Calculated properties

[r²SCAN] In12Pt7Sr2 (P-6): shear modulus = 30 GPa, Young's modulus = 80 GPa
[r²SCAN] CrBa16Ge16Si15 (R3): shear modulus = 29 GPa, Young's modulus = 73 GPa